InGaZnO$_{4}$ (amorphous, low density, 5.53 g/cm³), O atom (bonded to 1 In, 1 Ga and 2 Zn; 3.33 Å from the defect) at an O vacancy holding one H (charge +1; as H on metal; the missing O was bonded to 2 In and 1 Zn; nearest metals In at 1.9 Å, In at 2.0 Å, In at 3.2 Å, Zn at 3.4 Å and In at 3.4 Å) by LAK on r²SCAN geometries (remark: such values missed their lab check; a learned potential made the glass; includes a lasting rearrangement of the glass) → quadrupole coupling C_Q of ¹⁷O 2.61 MHz